First-principles data

[GGA-PBEsol] ZrSiS (P4/nmm): modulus of rigidity (Hill average) = 95.68 GPa, Young's modulus (Voigt–Reuss–Hill average) = 234.0 GPa, c11 = 268.7 GPa, c12 = 85.11 GPa, c13 = 81.78 GPa, c33 = 234.1 GPa
[PET-OMat-S (machine-learned potential)] NbHfCSi (P4/mmm): modulus of rigidity (Hill average) = 78.04 GPa, Young's modulus (Voigt–Reuss–Hill average) = 201.2 GPa, c11 = 247.4 GPa, c12 = 150.2 GPa, c13 = 62.37 GPa, c33 = 392.4 GPa